First-principles data

Si: the Si(001) surface with 1 N, 1 O and 1 Si added, structure 11d79b by PBEsol → E − E_start -0.86 eV
MoSe2: monolayer MoSe2 with 1 F, 2 Mo, 1 O and 2 H added, structure d4f333 by PBEsol → E − E_start -4.90 eV
HfO2: monoclinic HfO2 with 1 C and 4 H added, in charge state +2, structure 0f72a0 by PBEsol → E − E_start -0.14 eV
ZrO2: monoclinic ZrO2 with 1 Nb added, and 1 O and 1 Zr removed, in charge state +1, structure 46653a by PBEsol → E − E_start -0.26 eV
SiC: 4H-SiC with 1 B, 2 C and 1 N added, and 1 Si removed, in charge state +1, structure a08266 by PBEsol → E − E_start 0.01 eV
BN: monolayer hexagonal BN with 1 O added, and 2 B and 1 N removed, structure 28e399 by PBEsol → E − E_start -0.80 eV
GaN: GaN with 1 F, 1 Mg and 2 H added, and 1 Ga and 1 N removed, in charge state +1, structure 4ea67d by PBEsol → E − E_start -1.87 eV
AlN: AlN with 1 C, 1 Si and 2 H added, and 1 Al and 1 N removed, structure 0dec74 by PBEsol → E − E_start -1.06 eV